DFT results

RPBE predicts that H at the Σ5 (001) twist grain boundary in fcc Cu (1.56 solute atoms per nm²) (remark: the same calculation in r2SCAN missed its lab check) has a most negative segregation energy among the sites, from the most stable site in bulk Cu (negative = attractive) of -0.10 eV.